compound & space group & method & result \\
\hline
K3UCl6 & P21/c & r²SCAN+U & magnitude of ms(U) with SOC 2.61 μB; total ms (with SOC) 2.90 μB per formula unit \\
TlAsClF3 & P-1 & r²SCAN & shortest As–F bond length 1.75 Å; shortest As–Cl bond length 2.99 Å; shortest Tl–F bond length 3.00 Å \\
C13H6S12 & #2 & HSE06 & calculated bandgap 1.77 eV \\
antiperovskite Mg3SbN & - & r²SCAN & electron DOS mass mde 0.49 m_0; effective DOS Nc (T = 300 K) 8.7e+18 cm^-3; energy separation to the next conduction band 1.57 eV; mh 0.38 m_0; hole DOS mass mdh 1.0 m_0; effective density of states in the valence band at room temperature 2.6e+19 cm^-3 \\